Calculated properties

Task: estimate the PET-MAD, on structures that it relaxed and DFT didn't result for the (112) surface of PtZn3 [I4/mmm] (remark: on (112), next to Pt).
Answer: E_a(H2(g) dissociative adsorption, MLIP//MLIP) 0.26 eV, energy of the H2 dissociation transition state, optimised and evaluated with a machine-learned interatomic potential 0.26 eV and dissociative adsorption energy of H2 with fragments on neighboring sites, relaxed and evaluated with a machine-learned potential -0.14 eV

Task: estimate the r2SCAN+rVV10 result for W6VFeSe16 [Pmm2].
Answer: volumetric mass density 8.30 g/cc, atomization energy per atom 4.87 eV per atom and electronic DOS g(E_F) 0.108 per eV per atom

Task: estimate the DFT (r2SCAN) result for ZrLu2CaSeS5 [P1].
Answer: ε_elec from r2SCAN 5.90

Q: What does r2SCANh give for TcHg3Mg8Te12 [P1]?
A: The volumetric mass density is 4.93 g/cc and the decomposition energy (negative if stable) is 78 meV per atom.